Computed values

r²SCAN+U gives triclinic Cs8Mo3O12(AsO4) (space group P-1) (remark: the magnetic order is undecided) a net moment of 0.04 μB/atom.
r²SCAN+rVV10 predicts that a (11-20)-oriented surface of rhombohedral ordered Sn0.75Ge0.25Te (space group R3m) has a surface energy of 0.40 J/m2.
DFT-r2SCAN gives tetragonal Sc2ZrWOs4 (space group P4/mmm) a volume of 16.3 Å³/atom.
r²SCAN+rVV10 predicts that rhombohedral Ca2Hg2N (space group R-3m) has a volume of 21.9 Å³/atom.